{"compound": "SiC: 4H-SiC with 2 Al and 1 C added, and 3 Si removed, in charge state −2, structure 86b194", "method": "r²SCAN", "energy from the start [eV]": -0.38}